Simulation summary

compound & symmetry & case & method & result \\
\hline
Al8Sc3La & P3m1, #156 & neutral La antisite on the Sc site (next to 12 Al, 3 La and 1 Sc), 36-atom cell & optB86b-vdW & DOS near EF (about ±0.4 eV) 0.579 states/eV per atom \\
GaMn6ZrGe5 & P-6m2, #187 & Al replacing Ge (site 4 of 4), 1 in 15 & r²SCAN & DOS near EF (about ±0.4 eV) 0.470 states/eV per atom; spin polarisation near the Fermi level -22.06 %; total spin magnetic moment of the cell 39.36 μ_B; largest on-site spin moment 2.571 μ_B \\